yttrium zirconium nitride (Y5Zr3N8) (R-3m), neutral Y monovacancy (site 2 of 3), supercell of 32 atoms
functional: r²SCAN
avg. 1NN radial relaxation around the defect (+ outward, − inward): 0.094 Å
largest displacement magnitude among host-lattice atoms: 0.104 Å